First-principles data

DFT-LDA run on monoclinic HfWZr2Si4 in No. 6 finished: density of states within about 0.2 eV of the Fermi level = 0.486 states/eV per atom